Computed values

When monoclinic C12H4Cl4S4 in P21/c, no. 14 (at 4 GPa) is calculated with DD-RSH-CAM, the theoretical bandgap is 4.0 eV. We ran SCAN+rVV10 on C10HgMn2O10 in P-1 (+1.5% biaxial strain in the (010) plane) and found that its theoretical bandgap is 3.1 eV.